Calculated properties

At the GGA-PBEsol level, F atom adsorption on the (110) surface of RuAl in Pm3̄m (bulk-terminated stepped (5 4 1̄) surface with steps along [11̄1] and 10.9 Å wide terraces, F adsorbed at the terrace centre at one atom per 10.3 Å of step, bonded to 2 Al and 1 Ru of the terrace) (remark: converged only to about 0.04 eV) shows a work function change relative to the clean surface of 0.03 eV.
At the r2SCAN ΔSCF on r2SCAN+rVV10 geometries level, a surface Hf atom (bonded to 2 F and 3 O, and to 2 F of the adsorbate; 0.8 Å below the adsorbate-free surface's top heavy atom) beside reacted F2 (split into 2 × F (on Hf)) on fluorinated m-HfO₂(001) with 7.6 bridging F/nm² (θ = 0.95 nm⁻²) (remark: its lab check passed, but had no case like this; one of several forms of this termination; the surface is metastable, as it has a lower form; its calibration, in a metal, may not carry over; other products may be lower; less sure for a transition metal in a compound) shows a Hf 4f7/2 core-level binding energy (CLBE, from the surface's pre-adsorption vacuum level, aligned to one measured peak) of 23.34 eV.
At the r2SCAN + T-matrix and Boltzmann transport level, Ni on Ga's site in wurtzite GaN in P63mc (charge -1, 2 unpaired electrons, no free-carrier scattering, 1e20 defects/cm³) (remark: this method missed its lab check on dopants that give free carriers; leaves out scattering by the defect's spin or reorientation) shows an average defect scattering rate of 1 THz phonons from mass contrast alone of 0.0011 ns⁻¹, an average defect scattering rate of 1.5 THz phonons from mass contrast alone of 0.0059 ns⁻¹, an average defect scattering rate of 2 THz phonons from mass contrast alone of 0.019 ns⁻¹, an average defect scattering rate of 3 THz phonons from mass contrast alone of 0.12 ns⁻¹, an average defect scattering rate of 4 THz phonons from mass contrast alone of 0.58 ns⁻¹ and an average defect scattering rate of 6 THz phonons from mass contrast alone of 3.9 ns⁻¹.
At the ωB97X-D3(BJ) level, gaseous GaCl2(NiPr2) (name: dichloro(diisopropylamido)gallium) shows a Hirshfeld charge on Ga of 0.51 e, a Hirshfeld charge per Cl atom of -0.21 e and a Hirshfeld partial charge on the N(CH(CH₃)₂)₂ ligand of -0.09 e.
According to HSE06 at r2SCAN's lattice, the H–As complex (Hᵢ–As_B) in cubic BAs in F4̄3m (charge 0, C3v symmetry, local vibrational mode: the 2nd highest of 2, a bend or wag of H across its bond to As, 2-fold degenerate) has an ω_harm (64-site cell, 1 k-point) of 1012 cm-1.
At the PW6B95-D3(BJ)//ωB97X-D3(BJ) level, the reaction RuF₅(g) + SiH₃N(CH₃)₂(g) → Ru(N(CH₃)₂)F₄(g) + SiH₃F(g) (ligand exchange) (remark: not checked against measurements) shows a 298 K activation enthalpy along the spin-quartet route from the free reactants of -165.4 kJ/mol.
At the rev-vdW-DF2 level, CH₃O overlayer on Rh(100) (simulation cell of 1.16 nm² in the surface plane) shows a Φ at 0.9 adsorbates per nm² of 5.01 eV, a Bader net charge per adsorbed species (mean) at 0.9/nm² of -0.41 e, a Φ at 2.6 adsorbates per nm² of 4.48 eV, a Bader net charge per adsorbed species (mean) at 2.6/nm² of -0.41 e, a Φ at 4.3 adsorbates per nm² of 4.15 eV and a Bader net charge per adsorbed species (mean) at 4.3/nm² of -0.44 e.
According to PBEsol on r2SCAN geometries, the recoil ejection of Si from the surface of F-passivated 2×1 Si(100) surface with each dimer atom capped by a single F (Si pushed directly away from the surface along its normal, 4 Si-Si bonds holding it, 2.71 Å beneath the uppermost atom, 1.18 nm² cell at 0 K) (remark: the same calculation in r2SCAN missed its lab check on differences between elements' cohesive energies) has a ΔE for removal of neutral Si to infinity (all atoms frozen) of 9.06 eV.
According to PBEsol ΔSCF on r2SCAN+rVV10 geometries, a W atom (in F4W; bonded to 4 F, and to 2 O of the surface) of the adsorbed product of the step O-H* + O-WF5* → (O)2WF4* + HF (earlier: WF6 binds at O-H and loses F as HF) on amorphous InGaZnO₄ with a surface OH density of 6.9 nm⁻² (θ = 0.86 nm⁻²) (remark: not checked against measurements; one small patch, and a learned potential made the glass; the surface is metastable, as it has a lower form; the product may have lower forms; less sure, as electrons probably drifted into a level that the hole pulls down; less sure for a transition metal in a compound) has a W 4f7/2 XPS peak shift in binding energy, referenced to W with 6 bonded F neighbours in WF₆ vapour of -4.15 eV.
According to r2SCAN ΔSCF on r2SCAN+rVV10 geometries, a Si atom (bonded to N and 3 C) of intact adsorbed SiMe3(NMe2) on bare Ta(110) (coverage 0.81 per nm²) (remark: not checked against measurements) has a core-level Si 2p3/2 binding-energy shift (relative to Si bonded to N and 3 C in gaseous SiMe3(NMe2), after adding the adsorbate-free surface's work function) of 0.40 eV, an initial-state part of the Si 2p3/2 shift (relative to Si bonded to N and 3 C in gaseous SiMe3(NMe2), after adding the adsorbate-free surface's work function) of 2.29 eV and a final-state (screening) part of the Si 2p3/2 shift (relative to Si bonded to N and 3 C in gaseous SiMe3(NMe2), after adding the adsorbate-free surface's work function) of -1.89 eV.
According to r2SCAN+rVV10 with HSE06 band edges, Pt in an interstitial position (Ptᵢ) in ordered In₀.₇₅Al₀.₂₅As in P4̄3m (alloy with an ordered atomic arrangement) (remark: a lower state may be missing; such peaks were too low in GaN) has a peak photon energy emitted if electron capture by the +1 charge state is radiative of 0.47 eV.
According to LDA, Nd-substituted polar orthorhombic HfO₂ with Nd on 6.25% of cation sites and 1.56% of the O sites vacant to compensate it ((111) epitaxial film, biaxial strain of 0%, alloy modelled by one Hf₃₀Nd₂O₆₃ SQS, spatially uniform switching where the spacer layers turn polar and the polar layers turn into spacers) (remark: not checked against measurements) has an energy barrier for polarization reversal of 60.8 meV per formula unit, a reaction energy of polarization switching, E_final − E_initial, without dopant rearrangement of 24.4 meV per formula unit and a half of the polarisation reversal 2P_s along the c-axis of 50.6 μC/cm².
According to harmonic transition-state theory on r2SCAN+rVV10//rev-vdW-DF2, the reaction SiHCl2* → SiHCl* + Cl* on Si-terminated tetragonal MoSi2(112) (remark: the same calculation in rev-vdW-DF2 missed its lab check on barriers; no saddle, as the path falls straight to the products) has a log10 k_f(200 °C) in s⁻¹ of 9.2, a log10 k_f(300 °C) in s⁻¹ of 9.7, a log10 k_f(400 °C) in s⁻¹ of 10.0 and a log10 of the site-normalized backward rate constant in s⁻¹ at unit coverages, 300 °C of 5.8.
At the r2SCAN+rVV10 level, the reaction Si-O + H2 → Si-H + H-O of one molecule with one Si-O bond in borosilicate glass with four B to 15 Si (modelled as Si30B8O72) (at one 1.63 Å bond picked for a low transition state and for a low product, with the attacked Si bonded to 4 O, and the leaving O to 1 B and 1 Si at an angle of 137° to the bond, in the product) (remark: the glass is a bond-switching model) shows a Bader effective charge of the Si being attacked of 3.12 e, a Bader charge q(O) of the leaving atom of -1.42 e, a QTAIM charge of the molecule's attacking H atom of -0.66 e and a net atomic charge of the transferred H from Bader analysis of 0.63 e.
According to r2SCAN+rVV10, the etch step COF2(g) → COF (on 1 O and 2 Sr) + F (on 3 Sr and 1 Ti), with the surface's Ti-O, Sr-O and Sr-O parted (COF2 breaking its C-F bond) on bare tetragonal SrTiO3(001), SrO-ended (1.21 nm² cell) (remark: not checked against measurements; no saddle was found) has an activation barrier from the start of the path of 0.00 eV.
According to GGA-PBEsol, a single Ni adatom on Ag(110) (remark: the same calculation in r2SCAN+rVV10 missed its lab check on metal adatoms; the adatom is metastable, as it's lower once it enters or rearranges the surface) has an adsorption energy relative to the free atom (negative = bound) of -3.894 eV.
At the r²SCAN level, O on As's site next to Si on Al's site in zinc-blende AlAs in F-43m (charge 0, C3v symmetry, atom: the defect's O, with 3 Al as neighbours) shows an Einstein frequency along the stiffest axis (all other atoms fixed) of 448 cm-1, a single-atom vibrational frequency along the axis of intermediate stiffness with all other atoms frozen of 447 cm-1 and an Einstein-oscillator wavenumber ν̃_E for one atom vibrating along its axis of smallest force constant in an otherwise rigid lattice of 310 cm-1.
At the ωB97X-D3(BJ) level, the gas-phase reaction Ru(cyclo[CHCHCHCHN])(EtCp) + Si(O)(OSiH3)3 → Ru(cyclo[C(CHCH3)CHCHCHCH])(cyclo[CHCHCHCHN]) + Si(OH)(OSiH3)3 (second reactant: a molecular model of a non-bridging oxygen, which is an Si-O radical; surface modeled: silica) shows a charge on Ru in the first product from Hirshfeld population analysis of 0.31 e, a new O–H bond length in the second product of 0.96 Å, a BO_Mayer(O–H) of the new bond in product 2 of 0.93 and an O Hirshfeld charge (reaction site, product 2) of -0.31 e.
At the r²SCAN level, a free-standing 2.85 nm thick (001) film of TaP in I41md (20 atomic layers, unlike faces with the top one Ta-terminated, 300 K, current along the more conductive in-plane <100> axis) (remark: not checked against measurements; magnetic here, unlike the bulk, perhaps spuriously; functionals differ widely on its moments) shows a ballistic electrical conductance per unit width with a rigid -0.2 eV shift of the Fermi level of 12.7 G₀/nm, a ballistic electrical conductance per unit width with a rigid -0.1 eV shift of the Fermi level of 10.9 G₀/nm, a ballistic electrical conductance per unit width with a rigid +0.1 eV shift of the Fermi level of 6.50 G₀/nm and a ballistic electrical conductance per unit width with a rigid +0.2 eV shift of the Fermi level of 6.19 G₀/nm.
According to RPBE//r2SCAN+rVV10, the reaction Zr* + 4 F* + 2 SiBr4(g) → ZrF2Br2(g) + 2 SiFBr3(g) at the added Zr atom (originally bonded to 6 F) on β-ZrF₄(100) with one added ZrF₄ unit (lateral cell area of 1.54 nm²) (remark: r2SCAN+rVV10 missed its lab check on which materials etch) has an overall reaction energy per atom removed of -0.65 eV.
According to ωB97M-V//ωB97X-D3(BJ), gaseous Ni(CH3CH(CH3)O)Cp has a multiplicity of the electronic ground state of 3.
According to LAK ΔSCF on r2SCAN geometries, an O atom (neighbours Zn at 1.86 Å (which has 4 O), Zn at 1.98 Å (3 O), In at 2.07 Å (5 O); 2.67 Å from the defect) at interstitial H (charge -1; as H on metal; nearest metals Zn at 1.6 Å, In at 2.2 Å, Zn at 2.4 Å, Zn at 3.1 Å and In at 3.3 Å) in amorphous In-Zn oxide (In:Zn = 1:2) (remark: not checked against measurements; a learned potential made the glass; usually not the lowest form at this charge; without the cell's charged background, about 0.2 eV higher per unit of positive charge) has an O 1s binding energy relative to the average for oxygen in the defect-free film of -0.54 eV.
At the HSE level, Ti on Hf's site next to interstitial H in HfZrO4 in Pc (polar orthorhombic phase, Hf and Zr in alternate (001) planes, charge -3, spin 1, about C1 symmetry, nucleus: Zr with 7 O at 2.07 to 2.34 Å, 3.4 Å from the atom with the most spin) (remark: hardly checked against measurements for such a metal; the isotropic part is numerically unsure by about 3 MHz; the isotropic part lacks core polarization) shows a smallest-magnitude principal value of the ⁹¹Zr hyperfine tensor of 0.54 MHz, an A(⁹¹Zr) principal value (middle in magnitude) of 1.17 MHz and a ⁹¹Zr principal hyperfine coupling constant of largest magnitude of 1.36 MHz.
According to PBEsol on HSE06 geometries, the S–Cu complex (S_O–Cu_Zn) in ZnO (charge 0, spin 1/2, about Cs symmetry, nucleus: O with 4 Zn at 1.98 to 1.99 Å, 2.85 Å from the atom with the most spin) has an isotropic hyperfine parameter a for ¹⁷O of -6.62 MHz, an axial component of the ¹⁷O hyperfine tensor, (A∥ − A_iso)/2 of -1.29 MHz, an oxygen-17 quadrupole coupling constant (QCC) of 0.43 MHz and a net spin within the atom's Voronoi cell of 0.009 electrons.
According to binary-encounter-Bethe (BEB) theory on G0W0 levels//ωB97X-D3(BJ), gaseous WO3 (name: tungsten trioxide) (remark: not checked against measurements) has an electron-impact ionisation rate coefficient for Maxwellian electrons at kT = 2 eV of 1.3e-16 m³/s, an electron-impact ionisation rate coefficient for Maxwellian electrons at kT = 3 eV of 1.3e-15 m³/s, an electron-impact ionisation rate coefficient for Maxwellian electrons at kT = 5 eV of 1e-14 m³/s and an electron-impact ionisation rate coefficient for Maxwellian electrons at kT = 10 eV of 5.8e-14 m³/s.
At the ωB97M-V/SMD//B3LYP-D4 level, Sn(OH)-OSnOH (solvent: water) (before reaction begins at the bond denoted by the dash) shows a Sn-O WBO (bond to leaving group) of 0.79, a central Sn atomic charge (IAO) of 1.14 e, an IAO-derived partial atomic charge on the O being displaced of -1.06 e, an energy of the highest occupied molecular orbital of -8.803 eV and an energy of the lowest unoccupied molecular orbital (which may be diffuse) of 0.065 eV.
According to B3LYP-D4/C-PCM with no outer waters, [RhCl(OH)(H₂O)₄]+ in water (octahedral, S = 0) has a max. harmonic vib. freq. of 3791 cm-1.
At the LAK on r2SCAN geometries level, a Ga atom (bonded to 4 O; 3.98 Å from the defect) at an O vacancy (charge 0; the missing O was bonded to 1 In and 2 Ga; nearest metals Ga at 1.5 Å, In at 1.9 Å, Ga at 2.4 Å, Ga at 3.3 Å and Ga at 3.7 Å) in amorphous oxide with a metal composition of In:Ga:Zn = 2:3:1 (remark: such values missed their lab check; a learned potential made the glass) shows a nuclear quadrupole coupling constant C_Q of ⁷¹Ga of 27.1 MHz.
According to HSE06+D3(BJ)//r2SCAN+rVV10, the MgO(100)-supported Mg_2 cluster (bare support) (lowest-energy geometry found, no chemical reaction with the support) (remark: the same calculation in r2SCAN+rVV10 missed its lab check) has an energy per atom to break the cluster up completely into isolated adatoms on the surface of 0.02 eV, a detachment energy of one atom to an isolated adatom of 0.04 eV and a binding energy per atom relative to free atoms (positive = bound) of 0.65 eV.
At the HISS level, a Si vacancy with added H near the interface of SiO2 on 4H-SiC(11-20) (2.3 Å into the 4H-SiC from interface 1) (remark: one site in one model; the defect moves or rebonds away from this site; not checked against measurements) shows a detachment energy of hydrogen as a free atom, with the charge state staying at -1 of 4.21 eV.
According to B3LYP-D4/C-PCM with no outer waters, [Ce(SO₃)(H₂O)₇]+ in water (capped square antiprismatic, doublet, ligand bound by 2 O; ligand, in any protonation state: sulfite) has an O–H bond length of the H with the most positive partial charge of 0.970 Å, a zero-point energy correction of 464.7 kJ/mol and a coordination number of cerium of 9.
At the TASK level, nitrogen vacancy near the interface of (0001)-oriented GaN with Al₂SiO₅ (0.8 Å inside GaN from its N-polar (0001̄) interface with Al₂SiO₅ (interface 2), bonded to 3 Ga and 1 Si) (remark: one site in one model; a metastable level in HSE06; includes a wider rearrangement of the stack; the same calculation in HSE06 missed its lab check) shows a Fermi level position above the GaN VBM where the stable charge state changes between +3 and +2 of 0.28 eV, a Fermi level position above the GaN VBM where the stable charge state changes between +2 and +1 of 0.16 eV, a Fermi level position above the GaN VBM where the stable charge state changes between +1 and 0 of 3.05 eV and a Fermi level position above the GaN VBM where the stable charge state changes between 0 and -1 of 3.05 eV.